We ran transition-state theory on PBEsol on the isolated Pt adatom on Pd(111) at an A step (square microfacet) (remark: the same calculation in r2SCAN+rVV10 missed its lab check on barriers; the adatom is metastable, as it's lower once it enters or rearranges the surface; only a scale, as the barrier is under 3 kT) and found that its terrace hopping rate per path at 400 °C is 1.2e+11 s⁻¹.
When a single Zn atom adsorbed at the B step edge (triangular microfacet) of Ag(111) is calculated with transition-state theory on r2SCAN+rVV10 (remark: this method missed its lab check on barriers; only a scale, as the barrier is under 3 kT), the terrace hopping rate per path at 25 °C is 1.2e+11 s⁻¹, the terrace hopping rate per path at 100 °C is 2e+11 s⁻¹, the terrace hopping rate per path at 250 °C is 3.6e+11 s⁻¹ and the terrace hopping rate per path at 400 °C is 5e+11 s⁻¹.
We ran transition-state theory on r2SCAN+rVV10 on a single Mn atom adsorbed at the B step edge (triangular microfacet) of Re(0001) (remark: this method missed its lab check on barriers; only a scale, as the barrier is under 3 kT) and found that its terrace hopping rate per path at 250 °C is 1.5e+11 s⁻¹ and its terrace hopping rate per path at 400 °C is 2.6e+11 s⁻¹.
We ran transition-state theory on RPBE with PBEsol's prefactor on a single Mg atom adsorbed at the B step edge (triangular microfacet) of Pt(111) (remark: the same calculation in r2SCAN+rVV10 missed its lab check on barriers; only a scale, as the barrier is under 3 kT) and found that its terrace hopping rate per path at 250 °C is 2e+11 s⁻¹ and its terrace hopping rate per path at 400 °C is 3.7e+11 s⁻¹.
We ran transition-state theory on PBEsol on a single Al adatom at a close-packed step on the Ta(110) surface (remark: the same calculation in r2SCAN+rVV10 missed its lab check on barriers) and found that its terrace hopping rate per path at 25 °C is 3.7e+06 s⁻¹, its terrace hopping rate per path at 100 °C is 6.2e+07 s⁻¹, its terrace hopping rate per path at 250 °C is 1.5e+09 s⁻¹ and its terrace hopping rate per path at 400 °C is 9.1e+09 s⁻¹.
When a single Ta atom adsorbed at the B step edge (triangular microfacet) of Hf(0001) is calculated with transition-state theory on r2SCAN+rVV10 with PBEsol's prefactor (remark: this method missed its lab check on barriers; the adatom is metastable, as it's lower once it enters or rearranges the surface; the slab's magnetism may be an artefact), the terrace hopping rate per path at 25 °C is 4.1e+10 s⁻¹.
We ran transition-state theory on r2SCAN+rVV10 with PBEsol's prefactor on a single Mn atom adsorbed at the B step edge (triangular microfacet) of Ru(0001) (remark: this method missed its lab check on barriers; the program warned about an electronic state; the slab's magnetism may be an artefact; only a scale, as the barrier is under 3 kT) and found that its terrace hopping rate per path at 400 °C is 1.8e+11 s⁻¹.